Simulation summary

Crystal & Symmetry & Case & Theory & Result \\
\hline
InGaPAs & P3m1 & +3% biaxial strain in the (0001) plane & SevenNet-l3i5 (machine-learned potential) & E_strained − E_unstrained 15.37 meV per atom; average in-plane stress (tensile positive) 3.111 GPa \\
Bi2S3 & R-3m & +0.75% (0001) biaxial strain & r2SCAN+D3(BJ) & E_strained − E_unstrained 0.864 meV per atom; average in-plane stress (tensile positive) 0.748 GPa \\
CoPtNi2Si4 & Pm & +2% biaxial strain in the (001) plane & SevenNet-l3i5 (machine-learned potential) & E_strained − E_unstrained 5.673 meV per atom; average in-plane stress (tensile positive) 3.451 GPa \\
BiCoO3 & R3c & biaxially strained by +2% in the (0001) plane, cell otherwise fixed & DFT (LDA) & E_strained − E_unstrained 12.30 meV per atom; average in-plane stress (tensile positive) 8.588 GPa \\
FeSbO4 & F222 & +1.6% (100) biaxial strain & CHGNet 0.3.0 (machine-learned potential) & E_strained − E_unstrained 4.059 meV per atom; average in-plane stress (tensile positive) 3.020 GPa \\
cubic SrTiO3 & - & +2.4% [110] uniaxial strain & MACE-MPA-0 (machine-learned potential) & E_strained − E_unstrained 5.726 meV per atom; uniaxial stress σ (positive in tension) 6.172 GPa \\
layered hexagonal AlN & P63/mmc & -1.5% (10-10) biaxial strain & rev-vdW-DF2 & E_strained − E_unstrained 4.347 meV per atom; average in-plane stress (tensile positive) -4.770 GPa \\
GaTe & - & ultrathin sheet, ε_biax = +6% in plane & PBE+D4 & E_strained − E_unstrained 52.54 meV per atom; avg. in-plane σ2D (tension > 0) 3.461 N/m \\